Simulation summary

At the HSE06 + spin-orbit coupling level, an In0.0625Al0.3125Ga0.625Sb/Ga0.1875Al0.8125Sb heterostructure, (001) orientation, at the in-plane lattice constant of GaSb shows a conduction band offset ΔEc (positive if lower in the first layer) of 0.180 eV, a valence band offset ΔEv (positive if lower in the second layer) of 0.246 eV, a calculated energy gap of the first layer of 0.945 eV and a calculated energy gap of the second layer of 1.371 eV. According to r2SCAN+rVV10, Li(110) on TaN-terminated ε-Fe2N-structured Ta2N(−12−11) has an ideal work of separation of 2.23 J m⁻², a Wad (capped at 2γ_metal) of 1.10 J m⁻², a contact angle of 0 ° and an interface spacing of 2.13 Å.